Crystal; Symmetry; System; Functional; Nearest-neighbor N-O distance (charge state +3) [angstrom]; Nearest-neighbor N-O distance (charge state +2) [angstrom]; Nearest-neighbor N-O distance (charge state +1) [angstrom]; Nearest-neighbor N-O distance (charge state 0) [angstrom]
ordered Mg0.5Zn0.5O; Pmc21; N(i) center, chemically ordered alloy; DFT-r2SCAN; 1.25; 1.31; 1.28; 1.37